First-principles data

We ran DFT (PBEsol) on a (100)-oriented surface of Fe10Si in C2/m (9.9 Å film) and found that its theoretical energy band gap is 0.00 eV. When a substitutional In impurity at the Zn site (8-fold site) in Zn3AuIr2 in C2/m (1 in 12) is calculated with DFT-LDA (remark: doubtful: it includes the strain energy of another functional's geometry), the ΔE_sub is 0.87 eV. We ran DFT-LDA on 9R-RuBaO3 and found that its density of states within about 0.4 eV of the Fermi energy is 0.599 states/eV per atom. When a (100)-oriented film of InBaP (about 8 Å thick (on the ordered crystal's own axes)) is calculated with DFT (PBEsol), the work function is 3.33 eV. When a sheet of Hf3Zr2S4Se6 in Cm (2 layers) is calculated with sX-LDA (remark: doubtful), the conduction band minimum below the vacuum level is 5.46 eV. We ran DFT (PBEsol) on a substitutional In impurity at the Sn site in SnIr2U2 in P4/mbm (25% In) (remark: doubtful) and found that its total spin magnetic moment of the cell is 6.937 μ_B. We ran DFT (r2SCAN) on a substitutional B impurity at the Ge site (site 2 of 3) in ordered Sn0.4Ge0.6 in C2/m (1 in 18) and found that its ΔE_sub is 1.57 eV. We ran DFT (PBEsol) on a (010)-oriented surface of ZnFrI3 in Cmc21 (22.1 Å film) and found that its surface energy σ is 0.06 J/m². We ran HSE12 on a (110)-oriented surface of Pd2LaGeSb in P4/nmm (8.9 Å film) and found that its theoretical energy band gap is 0.00 eV. When SrThCl6 in R-3 is calculated with DFT (PBEsol), the atomic volume is 31.9 Å³ per atom. When a neutral Au vacancy in AuK3Se2 in R-3c (24-atom cell, from the pure elements) is calculated with DFT (r2SCAN), the energy of formation is 1.78 eV. We ran DFT (r2SCAN) on a neutral Ge self-interstitial in La6Ge2AsTe3 in P-1 (36-atom cell, from the pure elements) and found that its energy of formation is 1.68 eV.